Computed values

Experiment gives Li4RhH5 (orthorhombic, Cmcm) a density of 2.895 g/cm³ (single crystal, X-ray density from unit cell, single-crystal X-ray diffraction). Li4RhH5 (space group I4/mmm) was studied in r2SCAN, where its shear modulus of elasticity equals 36.4 GPa, its elastic modulus equals 87.9 GPa, its Poisson's ratio equals 0.21, its mass density equals 2.73 g/cm³, its bulk modulus equals 48.5 GPa and its universal anisotropy factor A_U equals 0.42.
Within r2SCAN+rVV10, Ag2SbTe2 (space group Pm) is found to have a theoretical E_g (with SOC) of 0.00 eV.
Within r2SCAN, Ti5VGa2 (space group P-4m2) is found to have a Drude plasma frequency of 1.79 eV, a v_F,rms of 1.38 ×10⁵ m/s, an interconnect figure of merit ρλ of 23.4 ×10⁻¹⁶ Ω m², a lowest Drude plasma frequency of 1.75 eV, a highest plasma frequency ω_p in any direction of 1.81 eV and a ρλ product along the best axis of 23.3 ×10⁻¹⁶ Ω m².
Ce2AmBi3 (space group P-3m1) was studied in r2SCAN+rVV10, where its theoretical E_g (with SOC) equals 0.00 eV.
FeScO3 (space group P63/mmc) was studied in r2SCAN+U, where its mass density equals 4.38 g/cm³.
C12H13ClO4 (space group P-1) was studied in r2SCAN+rVV10, where its effective mass of holes at an angle of 18° to [1−11] equals 14 mₑ, its effective mass of holes at an angle of 8° to [1−1−1] equals 23 mₑ and its effective mass of holes at an angle of 17° to [11−1] equals 42 mₑ.
Within r2SCAN, SrIrF6 (space group R-3) is found to have an electron effective mass in the ab plane of 21 mₑ and an effective electron mass in the c direction of 11 mₑ.
Within HSE06, Cs2YPu3O12 (space group C2/m) is found to have a theoretical energy gap of 2.2 eV.
Hf2Rh3Sn (space group P-3m1) was studied in r2SCAN, where its imaginary dielectric function ε_2 (interband only) at 3 eV equals 13 and its imaginary dielectric function ε_2 (interband only) at 5 eV equals 17.
Ag2HgCdF8 (space group F222) was studied in r2SCAN shifted to the HSE06 gap, where its long-wavelength index of refraction equals 1.76, its high-frequency dielectric constant ε_∞ equals 3.09, its 589 nm refractive index equals 1.81, its long-wavelength Δn equals 0.209, its birefringence at a wavelength of 589 nm equals 0.249 and its Abbe number equals 17.
Within r2SCAN+rVV10, C12H14N2O3S (space group P-1) is found to have a shear modulus of elasticity of 5.5 GPa, an elastic modulus of 14.6 GPa, a Poisson's ratio of 0.32, a mass density of 1.51 g/cm³, a bulk modulus of 12.4 GPa and a universal anisotropy factor A_U of 5.2.
GaAlVF6 (space group P312) was studied in HSE06, where its magnitude of the largest V magnetic moment within atomic spheres equals 2.29 Bohr magnetons.